compound; space group; system; method; remark; result
Al7P3As3Sb; Imm2, No. 44; V_P^× (site 2 of 3), 28 atoms per supercell; r2SCAN; doubtful; "net spin moment of the cell 0.125 μB; largest spin moment on one atom 0.014 μB"
scandium zirconium nitride (ScZr4N); P-1, No. 2; V_N^×, 36 atoms per supercell; r2SCAN; -; "mean outward shift of the defect site's first shell of neighbours 0.049 Å; largest shift of a host atom 0.079 Å"